Simulation summary

Compound & Case & Functional & Remark & ¹⁷O QCC (C_Q) [MHz] \\
\hline
a-InGaZnO$_{4}$ cooled at a rate of 270 × 10¹² K/s & O atom (bonded to 3 In; 2.89 Å from the defect) at interstitial H (charge +1; as a hydroxyl; nearest metals Ga at 2.4 Å, Ga at 2.6 Å, In at 2.7 Å, In at 2.8 Å and Ga at 2.9 Å) & HSE06 on r²SCAN geometries & such values missed their lab check; a learned potential made the glass & 4.66 \\